[MACE-MPA-0 (machine-learned potential)] Sr6ZrO8 in Fm-3m: ΔEf = -3.03 eV/atom
[PBEsol] Au2RhIr3La4 in Cm, No. 8: average DOS within approximately ±0.4 eV of the Fermi level = 0.616 states/eV per atom, Voigt–Reuss–Hill shear modulus = 22.76 GPa, aggregate Young's modulus Y (VRH) = 63.33 GPa, frequency of the highest optical mode at Γ in the computed cell = 163.4 cm^-1, energy of mixing ΔE_mix (reference states: La2Rh2Au and La2Ir2Au, both in space group Cmmm) = 0.767 meV per atom, νH = 0.391
[BEEF-vdW] 2H-aluminum nitride, Ni substituting for Al, on 1 of 36 sublattice sites: calculated E_gap (HOMO-LUMO) = 0.997 eV
[vdW-DF2] Zn5Ag2Ni in I4/mmm, No. 139, neutral Ni vacancy, vs. pure elements, 32 atoms/cell (remark: doubtful: it includes the strain energy of another functional's geometry): defect formation enthalpy ΔHf = 0.13 eV
[r2SCAN+D3(BJ)] Mo3TaS6Te2 in Cm, No. 8: D_calc = 6.305 g/cc, average nearest-neighbor distance = 2.462 angstrom, lattice parameter a = 26.58 angstrom, b = 3.245 angstrom, lattice parameter c = 5.710 angstrom, conventional unit cell angle β = 101.5 degrees
[MACE-MPA-0 (machine-learned potential)] RuBa3N3 in P63/m, No. 176, neutral Ru vacancy, vs. pure elements, 28 atoms/cell: defect formation enthalpy ΔHf = 2.42 eV
[PBEsol] Zn2CdSSe2 in I-4m2, No. 119: V/N = 23.0 Å3/atom
[r2SCAN] Sc4Rh2NiGa in R-3m, (10-10) surface, 5.2 Å film: average nearest-neighbor distance = 2.589 angstrom, slab thickness between the outermost nuclei = 4.041 angstrom, smallest interatomic separation = 2.490 angstrom
[vdW-DF] SnMnFe2N in P4/mmm, No. 123 (remark: doubtful: the result may owe much to the strain of another method's geometry): average DOS within approximately ±0.4 eV of the Fermi level = 0.941 states/eV per atom, DOS spin polarization near EF = -8.35 %, largest single-site spin moment (m_max) = 2.102 Bohr magnetons
[PET-OMat-S (machine-learned potential)] TiFeP in Pnma, (001) surface, 10.1 Å film: surface energy γ = 2.43 J/m²
[SG4] GaNiHf in P-62m, No. 189, (10-10) slab, slab thickness = 11.8 Å (remark: doubtful: it includes the strain energy of another functional's geometry): surface energy γ = 2.52 J/m²
[HSE06] Al4GaAs4Sb in I-4m2, No. 119, (100) slab, slab thickness = 8.2 Å: surface energy γ = 0.71 J/m²
[HSE12+SOC] Hg2CdS2Se in Cmc21, No. 36: calculated largest energy gap near the Fermi level = 1.073 eV, calculated E_gap (HOMO-LUMO) = 1.073 eV
[WC] θ-Ga2Cu, Ni substituting for Cu, on 1 of 8 sublattice sites (remark: doubtful: it includes the strain energy of another functional's geometry): substitution energy = -0.72 eV
[optPBE-vdW] Sn3Ni in P63/m, No. 176, (10-10) slab, slab thickness = 12.2 Å: work function Φ = 4.34 eV
[r2SCAN] Zn2Au5Mn in Pbam, No. 55, neutral Mn vacancy, 32-atom simulation cell: average nearest-neighbor outward relaxation at the defect site = -0.059 angstrom, maximum change in position of a host atom = 0.156 angstrom
[PBEsol] NiHfGe in P63mc, No. 186, (10-10) slab, slab thickness = 10.5 Å: calculated electronic band gap = 0.00 eV
[HSE06] MnSr2O3F in P4/nmm, No. 129, (100) slab, slab thickness = 3.8 Å (remark: not the ground state): electron affinity = 2.93 eV
[PBEsol] Sr3RhIn3Sn2 in P-62m: V/N = 26.7 Å3/atom
[PBEsol+DMFT] HfCoAl2 in P4/mmm, Zr substituting for Hf, 1 in 8: largest long-lived d-shell local moment in the paramagnetic state = 0.316 Bohr magnetons, highest instantaneous on-site magnetic moment of the d electrons = 1.354 Bohr magnetons
[HSE06] Y5SiSe4 in I4/m, No. 87: average DOS within approximately ±0.2 eV of the Fermi level = 0.357 states/eV per atom
[PBEsol+D3(BJ)] BaSrCdAs2 in Cmc21, (110) surface, 8.7 Å film: electron affinity = 1.51 eV
[rev-vdW-DF2] SnSc3 in Pm-3m, No. 221: average DOS within approximately ±0.2 eV of the Fermi level = 1.946 states/eV per atom, mean carrier speed at the Fermi energy = 1.943 10⁵ m/s
[PBEsol] AlCuNiZr in P-3m1, No. 164, Cd substituting for Al (next to 6 Ni), on 1 of 8 sublattice sites: average DOS within approximately ±0.4 eV of the Fermi level = 0.577 states/eV per atom